Relaxed structures from a DFT study of Ni(CO)4 adsorbed on Ni-terminated δ-Ni2Si(100) (axes b < a < c) precovered with 3.8 Cl per nm²

They can include metastable forms and reference structures, such as a clean host or a free molecule. Learned potentials proposed many of the starting structures, and made any amorphous part.

A slab (C4Cl4Ni49O4Si24), relaxed in rev-vdW-DF2 with the first 32 atoms held:
85
Lattice="10.2355 0 0 -0.551 10.2207 0 0 0 25" pbc="T T F"
Ni 0.311 1.679 6
Ni 7.85 4.234 6
Ni 5.154 6.789 6
Ni 2.457 9.344 6
Ni 4.737 0.949 6.646
Ni 2.041 3.504 6.646
Ni 9.58 6.059 6.646
Ni 6.883 8.614 6.646
Si 9.008 0.055 6.872
Si 6.311 2.61 6.872
Si 3.615 5.165 6.872
Si 0.918 7.72 6.872
Si 2.542 1.332 7.232
Si -0.155 3.887 7.232
Si 7.384 6.443 7.232
Si 4.687 8.998 7.232
Ni 8.507 2.226 7.459
Ni 5.81 4.782 7.459
Ni 3.114 7.337 7.459
Ni 0.417 9.892 7.459
Ni 6.777 0.401 8.104
Ni 4.081 2.956 8.104
Ni 1.384 5.511 8.104
Ni 8.923 8.067 8.104
Ni 0.762 2.154 8.508
Ni 8.3 4.709 8.508
Ni 5.604 7.264 8.508
Ni 2.907 9.819 8.508
Ni 9.268 0.329 9.154
Ni 6.571 2.884 9.154
Ni 3.874 5.439 9.154
Ni 1.178 7.994 9.154
Si 4.987 1.22 9.29
Si 2.298 3.776 9.297
Si 9.835 6.336 9.315
Si 7.145 8.872 9.298
Si 3.364 7.596 9.731
Si 8.759 2.494 9.759
Si 6.038 5.032 9.782
Si 0.66 10.124 9.777
Ni 2.776 1.581 9.9
Ni 0.103 4.158 9.898
Ni 7.612 6.68 9.92
Ni 4.932 9.261 9.876
Ni 7.244 0.846 10.543
Ni 9.319 8.469 10.524
Ni 4.488 3.425 10.578
Ni 1.827 6.057 10.637
Ni 0.293 1.703 11.076
Ni 7.842 4.224 11.091
Ni 5.104 6.778 11.095
Ni 2.514 9.272 11.097
Ni 4.678 0.936 11.523
Ni 2.039 3.44 11.521
Ni 9.539 6.04 11.534
Ni 6.838 8.558 11.525
Si 6.263 2.542 11.913
Si 8.4 10.204 12.011
Si 3.518 5.125 12.059
Si -0.191 3.835 12.176
Si 4.678 8.999 12.17
Ni 0.38 9.806 12.151
Si 2.482 1.257 12.252
Si 7.307 6.367 12.262
Si 0.906 7.61 12.287
Ni 5.745 4.718 12.416
Ni 8.471 2.194 12.494
Ni 3.176 7.322 12.703
Ni 6.749 0.384 12.931
Ni 8.891 8.057 12.886
Ni 4.075 2.928 13.04
Ni 1.319 5.383 12.961
Cl 2.802 1.589 14.438
Cl 7.817 6.87 14.446
C 3.729 7.675 14.47
Cl 7.792 1.497 14.556
Cl 5.271 4.174 14.555
C 0.817 5.098 14.687
Ni 2.053 6.769 14.914
O 4.579 8.12 15.14
O 0.219 4.525 15.506
C 0.962 8.085 15.53
O 0.368 8.919 16.047
C 2.848 5.903 16.294
O 3.293 5.428 17.235

A slab (C4Cl4Ni49O4Si24), relaxed in rev-vdW-DF2 with the first 32 atoms held:
85
Lattice="10.2355 0 0 -0.551 10.2207 0 0 0 25" pbc="T T F"
Ni 0.311 1.679 6
Ni 7.85 4.234 6
Ni 5.154 6.789 6
Ni 2.457 9.344 6
Ni 4.737 0.949 6.646
Ni 2.041 3.504 6.646
Ni 9.58 6.059 6.646
Ni 6.883 8.614 6.646
Si 9.008 0.055 6.872
Si 6.311 2.61 6.872
Si 3.615 5.165 6.872
Si 0.918 7.72 6.872
Si 2.542 1.332 7.232
Si -0.155 3.887 7.232
Si 7.384 6.443 7.232
Si 4.687 8.998 7.232
Ni 8.507 2.226 7.459
Ni 5.81 4.782 7.459
Ni 3.114 7.337 7.459
Ni 0.417 9.892 7.459
Ni 6.777 0.401 8.104
Ni 4.081 2.956 8.104
Ni 1.384 5.511 8.104
Ni 8.923 8.067 8.104
Ni 0.762 2.154 8.508
Ni 8.3 4.709 8.508
Ni 5.604 7.264 8.508
Ni 2.907 9.819 8.508
Ni 9.268 0.329 9.154
Ni 6.571 2.884 9.154
Ni 3.874 5.439 9.154
Ni 1.178 7.994 9.154
Si 4.993 1.221 9.301
Si 2.301 3.767 9.306
Si 9.826 6.338 9.3
Si 7.148 8.887 9.318
Si 8.748 2.489 9.734
Si 6.062 5.029 9.78
Si 3.369 7.596 9.769
Si 0.636 10.15 9.793
Ni 2.773 1.578 9.911
Ni 0.091 4.145 9.873
Ni 7.624 6.698 9.92
Ni 4.945 9.27 9.892
Ni 4.528 3.393 10.545
Ni 1.801 5.983 10.537
Ni 7.282 0.876 10.635
Ni 9.327 8.545 10.578
Ni 2.476 9.347 11.029
Ni 0.249 1.718 11.056
Ni 7.844 4.17 11.116
Ni 5.156 6.778 11.089
Ni 4.69 0.935 11.536
Ni 9.528 6.012 11.526
Ni 6.859 8.572 11.539
Ni 2.008 3.45 11.555
Si 3.549 5.106 11.917
Si 0.843 7.66 11.978
Si 6.292 2.505 12.094
Si 8.896 0.012 12.248
Si -0.164 3.87 12.167
Si 4.63 8.961 12.173
Si 2.547 1.335 12.276
Si 7.321 6.366 12.261
Ni 0.355 9.856 12.282
Ni 5.763 4.719 12.397
Ni 3.074 7.304 12.432
Ni 8.523 2.247 12.714
Ni 1.36 5.491 12.94
Ni 8.903 8.008 12.923
Ni 6.656 0.322 12.972
Ni 4.077 2.963 12.962
Cl 1.879 0.512 14.234
C 9.04 2.679 14.486
Cl 5.079 4.162 14.534
Cl 2.384 6.694 14.518
Cl 7.788 6.852 14.47
C 5.773 10.095 14.71
Ni 7.937 1.146 14.943
O 9.654 3.427 15.146
O 5.166 9.514 15.518
C 8.56 10.215 15.713
C 7.058 2.055 16.245
O 9.232 9.542 16.352
O 6.603 2.55 17.171

A slab (C4Cl4Ni49O4Si24), relaxed in rev-vdW-DF2 with the first 32 atoms held:
85
Lattice="10.2355 0 0 -0.551 10.2207 0 0 0 25" pbc="T T F"
Ni 0.311 1.679 6
Ni 7.85 4.234 6
Ni 5.154 6.789 6
Ni 2.457 9.344 6
Ni 4.737 0.949 6.646
Ni 2.041 3.504 6.646
Ni 9.58 6.059 6.646
Ni 6.883 8.614 6.646
Si 9.008 0.055 6.872
Si 6.311 2.61 6.872
Si 3.615 5.165 6.872
Si 0.918 7.72 6.872
Si 2.542 1.332 7.232
Si -0.155 3.887 7.232
Si 7.384 6.443 7.232
Si 4.687 8.998 7.232
Ni 8.507 2.226 7.459
Ni 5.81 4.782 7.459
Ni 3.114 7.337 7.459
Ni 0.417 9.892 7.459
Ni 6.777 0.401 8.104
Ni 4.081 2.956 8.104
Ni 1.384 5.511 8.104
Ni 8.923 8.067 8.104
Ni 0.762 2.154 8.508
Ni 8.3 4.709 8.508
Ni 5.604 7.264 8.508
Ni 2.907 9.819 8.508
Ni 9.268 0.329 9.154
Ni 6.571 2.884 9.154
Ni 3.874 5.439 9.154
Ni 1.178 7.994 9.154
Si 4.996 1.222 9.328
Si 2.298 3.759 9.254
Si 9.833 6.338 9.336
Si 7.146 8.886 9.313
Si 8.736 2.49 9.725
Si 6.068 5.018 9.769
Si 3.361 7.589 9.774
Si 0.631 10.143 9.79
Ni 2.767 1.564 9.913
Ni 0.09 4.147 9.865
Ni 7.634 6.693 9.93
Ni 4.944 9.271 9.892
Ni 4.521 3.345 10.53
Ni 1.789 5.986 10.598
Ni 9.331 8.527 10.579
Ni 7.235 0.942 10.664
Ni 2.474 9.353 11.021
Ni 0.21 1.708 11.065
Ni 7.935 4.206 11.094
Ni 5.194 6.837 11.063
Ni 2.002 3.424 11.453
Ni 6.881 8.592 11.534
Ni 4.685 0.94 11.574
Ni 9.615 6.017 11.603
Si 3.624 5.127 11.823
Si 0.876 7.68 12.019
Si 8.895 0.048 12.183
Si -0.139 3.837 12.154
Ni 5.815 4.725 12.175
Si 4.652 8.973 12.174
Si 2.538 1.291 12.279
Si 6.227 2.511 12.284
Si 7.365 6.379 12.261
Ni 0.336 9.85 12.268
Ni 3.114 7.293 12.381
Ni 8.501 2.277 12.735
Ni 3.965 3.043 12.913
Ni 8.896 8.039 12.943
Ni 6.684 0.297 12.997
Ni 1.557 5.216 13.071
Cl 1.81 0.444 14.225
Cl 1.991 7.107 14.349
C 8.891 2.843 14.508
Cl 7.794 6.838 14.475
Cl 2.679 3.821 14.57
C 5.803 10.075 14.74
Ni 7.682 1.406 14.99
O 9.469 3.634 15.149
O 5.261 9.42 15.537
C 8.858 0.403 15.937
C 6.531 2.445 15.93
O 5.838 3.088 16.577
O 9.015 10.015 16.6

A slab (C4Cl4Ni49O4Si24), relaxed in rev-vdW-DF2 with the first 32 atoms held:
85
Lattice="10.2355 0 0 -0.551 10.2207 0 0 0 25" pbc="T T F"
Ni 0.311 1.679 6
Ni 7.85 4.234 6
Ni 5.154 6.789 6
Ni 2.457 9.344 6
Ni 4.737 0.949 6.646
Ni 2.041 3.504 6.646
Ni 9.58 6.059 6.646
Ni 6.883 8.614 6.646
Si 9.008 0.055 6.872
Si 6.311 2.61 6.872
Si 3.615 5.165 6.872
Si 0.918 7.72 6.872
Si 2.542 1.332 7.232
Si -0.155 3.887 7.232
Si 7.384 6.443 7.232
Si 4.687 8.998 7.232
Ni 8.507 2.226 7.459
Ni 5.81 4.782 7.459
Ni 3.114 7.337 7.459
Ni 0.417 9.892 7.459
Ni 6.777 0.401 8.104
Ni 4.081 2.956 8.104
Ni 1.384 5.511 8.104
Ni 8.923 8.067 8.104
Ni 0.762 2.154 8.508
Ni 8.3 4.709 8.508
Ni 5.604 7.264 8.508
Ni 2.907 9.819 8.508
Ni 9.268 0.329 9.154
Ni 6.571 2.884 9.154
Ni 3.874 5.439 9.154
Ni 1.178 7.994 9.154
Si 4.996 1.222 9.327
Si 2.298 3.759 9.254
Si 9.833 6.338 9.337
Si 7.146 8.886 9.314
Si 8.736 2.49 9.725
Si 6.068 5.018 9.769
Si 3.361 7.589 9.774
Si 0.631 10.143 9.791
Ni 2.767 1.564 9.913
Ni 0.09 4.147 9.865
Ni 7.634 6.694 9.931
Ni 4.943 9.271 9.892
Ni 4.521 3.345 10.529
Ni 1.788 5.987 10.598
Ni 9.331 8.527 10.58
Ni 7.234 0.942 10.663
Ni 2.474 9.353 11.022
Ni 0.211 1.709 11.064
Ni 7.935 4.206 11.095
Ni 5.194 6.837 11.063
Ni 2.002 3.424 11.453
Ni 6.88 8.592 11.535
Ni 4.684 0.94 11.573
Ni 9.614 6.017 11.604
Si 3.624 5.128 11.823
Si 0.875 7.68 12.021
Si 8.894 0.048 12.183
Si -0.139 3.838 12.153
Ni 5.814 4.725 12.175
Si 4.652 8.973 12.174
Si 2.537 1.291 12.28
Si 6.229 2.512 12.282
Si 7.364 6.379 12.261
Ni 0.335 9.85 12.268
Ni 3.114 7.293 12.381
Ni 8.503 2.276 12.733
Ni 3.966 3.043 12.912
Ni 8.894 8.039 12.944
Ni 6.682 0.3 12.997
Ni 1.558 5.216 13.071
Cl 1.803 0.449 14.226
Cl 1.989 7.108 14.349
C 8.904 2.834 14.507
Cl 7.791 6.838 14.476
Cl 2.685 3.824 14.569
C 5.775 10.102 14.741
Ni 7.667 1.422 14.989
O 9.497 3.612 15.149
O 5.215 9.464 15.539
C 8.824 0.409 15.947
C 6.528 2.489 15.912
O 5.851 3.158 16.55
O 8.97 10.011 16.613

A slab (C4Cl4Ni49O4Si24), relaxed in rev-vdW-DF2 with the first 32 atoms held:
85
Lattice="10.2355 0 0 -0.551 10.2207 0 0 0 25" pbc="T T F"
Ni 0.311 1.679 6
Ni 7.85 4.234 6
Ni 5.154 6.789 6
Ni 2.457 9.344 6
Ni 4.737 0.949 6.646
Ni 2.041 3.504 6.646
Ni 9.58 6.059 6.646
Ni 6.883 8.614 6.646
Si 9.008 0.055 6.872
Si 6.311 2.61 6.872
Si 3.615 5.165 6.872
Si 0.918 7.72 6.872
Si 2.542 1.332 7.232
Si -0.155 3.887 7.232
Si 7.384 6.443 7.232
Si 4.687 8.998 7.232
Ni 8.507 2.226 7.459
Ni 5.81 4.782 7.459
Ni 3.114 7.337 7.459
Ni 0.417 9.892 7.459
Ni 6.777 0.401 8.104
Ni 4.081 2.956 8.104
Ni 1.384 5.511 8.104
Ni 8.923 8.067 8.104
Ni 0.762 2.154 8.508
Ni 8.3 4.709 8.508
Ni 5.604 7.264 8.508
Ni 2.907 9.819 8.508
Ni 9.268 0.329 9.154
Ni 6.571 2.884 9.154
Ni 3.874 5.439 9.154
Ni 1.178 7.994 9.154
Si 4.997 1.213 9.31
Si 2.296 3.778 9.281
Si 9.824 6.335 9.29
Si 7.135 8.882 9.381
Si 8.759 2.488 9.709
Si 6.041 5.021 9.782
Si 3.361 7.594 9.767
Si 0.64 10.15 9.78
Ni 2.779 1.596 9.883
Ni 0.088 4.147 9.876
Ni 7.613 6.678 9.943
Ni 4.935 9.271 9.964
Ni 9.304 8.514 10.544
Ni 7.333 0.859 10.636
Ni 4.489 3.404 10.613
Ni 1.808 5.97 10.583
Ni 5.232 6.861 11
Ni 2.526 9.413 11.02
Ni 0.233 1.724 11.084
Ni 7.895 4.19 11.064
Ni 1.984 3.498 11.506
Ni 9.537 6.018 11.509
Ni 4.688 0.987 11.553
Ni 6.877 8.611 11.672
Si 6.343 2.581 11.917
Si 0.892 7.691 11.922
Si 3.545 5.122 11.972
Si 2.468 1.306 12.165
Si 10.019 3.865 12.157
Ni 3.089 7.301 12.239
Ni 0.389 9.868 12.19
Ni 5.744 4.733 12.268
Si 7.358 6.478 12.318
Si 4.71 9.031 12.334
Si 8.399 10.208 12.257
Ni 8.566 2.227 12.762
Ni 6.66 0.513 12.99
Ni 1.251 5.465 13.036
Ni 9.03 7.976 12.963
Ni 3.866 2.918 13.076
Cl 6.575 5.593 14.235
Cl 3.849 8.165 14.224
C 5.813 1.331 14.404
C 9.321 2.274 14.482
Cl 2.653 4.286 14.482
Cl -0.112 6.712 14.517
O 4.761 1.841 14.673
Ni 7.617 1.416 15.071
O 0.038 2.501 15.118
C 7.731 10.075 15.738
O 8.038 9.089 16.233
C 7.23 2.635 16.33
O 6.972 3.381 17.159

A slab (C4Cl4Ni49O4Si24), relaxed in rev-vdW-DF2 with the first 32 atoms held:
85
Lattice="10.2355 0 0 -0.551 10.2207 0 0 0 25" pbc="T T F"
Ni 0.311 1.679 6
Ni 7.85 4.234 6
Ni 5.154 6.789 6
Ni 2.457 9.344 6
Ni 4.737 0.949 6.646
Ni 2.041 3.504 6.646
Ni 9.58 6.059 6.646
Ni 6.883 8.614 6.646
Si 9.008 0.055 6.872
Si 6.311 2.61 6.872
Si 3.615 5.165 6.872
Si 0.918 7.72 6.872
Si 2.542 1.332 7.232
Si -0.155 3.887 7.232
Si 7.384 6.443 7.232
Si 4.687 8.998 7.232
Ni 8.507 2.226 7.459
Ni 5.81 4.782 7.459
Ni 3.114 7.337 7.459
Ni 0.417 9.892 7.459
Ni 6.777 0.401 8.104
Ni 4.081 2.956 8.104
Ni 1.384 5.511 8.104
Ni 8.923 8.067 8.104
Ni 0.762 2.154 8.508
Ni 8.3 4.709 8.508
Ni 5.604 7.264 8.508
Ni 2.907 9.819 8.508
Ni 9.268 0.329 9.154
Ni 6.571 2.884 9.154
Ni 3.874 5.439 9.154
Ni 1.178 7.994 9.154
Si 4.99 1.214 9.305
Si 2.292 3.77 9.302
Si 9.832 6.325 9.302
Si 7.134 8.882 9.305
Si 8.761 2.495 9.766
Si 6.064 5.049 9.767
Si 3.368 7.605 9.765
Si 0.671 10.16 9.767
Ni 2.788 1.591 9.914
Ni 0.09 4.146 9.918
Ni 7.629 6.702 9.914
Ni 4.932 9.256 9.922
Ni 7.228 0.876 10.546
Ni 4.53 3.429 10.543
Ni 1.833 5.985 10.543
Ni 9.371 8.541 10.543
Ni 0.296 1.662 11.083
Ni 7.834 4.218 11.083
Ni 5.137 6.774 11.08
Ni 2.442 9.327 11.08
Ni 4.703 0.912 11.543
Ni 2.007 3.467 11.538
Ni 9.544 6.023 11.538
Ni 6.848 8.579 11.543
Si 6.256 2.55 11.955
Si 3.557 5.106 11.951
Si 0.862 7.659 11.951
Si 8.4 10.217 11.956
Si 2.526 1.314 12.244
Si 7.366 6.426 12.244
Si -0.168 3.874 12.255
Si 4.675 8.985 12.26
Ni 8.486 2.205 12.478
Ni 5.784 4.757 12.471
Ni 3.092 7.314 12.475
Ni 0.394 9.864 12.472
Ni 6.762 0.385 12.948
Ni 4.062 2.934 12.941
Ni 1.365 5.492 12.942
Ni 8.902 8.047 12.941
Cl 5.118 4.066 14.544
Cl 2.435 6.62 14.546
Cl -0.261 9.162 14.545
Cl 7.837 1.52 14.553
O 1.598 2.097 15.373
O 8.17 5.554 15.373
C 0.955 2.871 15.926
C 8.98 4.956 15.924
Ni -0.014 4.059 16.884
C 1.122 5.269 17.616
O 1.838 6.034 18.08
C 9.355 3.141 18.186
O 8.801 2.557 19.001

A slab (Cl4Ni48Si24), relaxed in rev-vdW-DF2 with the first 32 atoms held:
76
Lattice="10.2355 0 0 -0.551 10.2207 0 0 0 25" pbc="T T F"
Ni 0.311 1.679 6
Ni 7.85 4.234 6
Ni 5.154 6.789 6
Ni 2.457 9.344 6
Ni 4.737 0.949 6.646
Ni 2.041 3.504 6.646
Ni 9.58 6.059 6.646
Ni 6.883 8.614 6.646
Si 9.008 0.055 6.872
Si 6.311 2.61 6.872
Si 3.615 5.165 6.872
Si 0.918 7.72 6.872
Si 2.542 1.332 7.232
Si -0.155 3.887 7.232
Si 7.384 6.443 7.232
Si 4.687 8.998 7.232
Ni 8.507 2.226 7.459
Ni 5.81 4.782 7.459
Ni 3.114 7.337 7.459
Ni 0.417 9.892 7.459
Ni 6.777 0.401 8.104
Ni 4.081 2.956 8.104
Ni 1.384 5.511 8.104
Ni 8.923 8.067 8.104
Ni 0.762 2.154 8.508
Ni 8.3 4.709 8.508
Ni 5.604 7.264 8.508
Ni 2.907 9.819 8.508
Ni 9.268 0.329 9.154
Ni 6.571 2.884 9.154
Ni 3.874 5.439 9.154
Ni 1.178 7.994 9.154
Si 4.986 1.216 9.288
Si 2.29 3.779 9.311
Si 9.831 6.326 9.326
Si 7.143 8.872 9.301
Si 8.754 2.488 9.748
Si 6.048 5.028 9.775
Si 3.354 7.592 9.784
Si 0.649 10.14 9.772
Ni 2.781 1.59 9.899
Ni 0.083 4.136 9.919
Ni 7.618 6.686 9.926
Ni 4.934 9.258 9.896
Ni 1.773 5.977 10.523
Ni 9.35 8.462 10.54
Ni 7.247 0.849 10.558
Ni 4.49 3.447 10.586
Ni 0.273 1.724 11.085
Ni 7.851 4.204 11.086
Ni 5.207 6.779 11.079
Ni 2.519 9.422 11.052
Ni 4.715 0.966 11.524
Ni 2.038 3.434 11.543
Ni 6.853 8.591 11.531
Ni 9.513 6.019 11.56
Si 6.285 2.56 11.922
Si 8.962 0.007 12.024
Si 3.532 5.122 12.058
Si -0.169 3.856 12.245
Ni 3.089 7.336 12.2
Si 0.844 7.627 12.204
Si 4.682 9.015 12.223
Ni 0.389 9.837 12.156
Si 2.504 1.286 12.256
Si 7.318 6.38 12.273
Ni 5.766 4.724 12.431
Ni 8.48 2.209 12.552
Ni 1.362 5.458 12.838
Ni 8.884 8.075 12.911
Ni 6.752 0.398 12.951
Ni 4.089 2.945 13.053
Cl 2.847 1.57 14.44
Cl 7.738 6.955 14.462
Cl 7.778 1.493 14.601
Cl 5.256 4.22 14.565
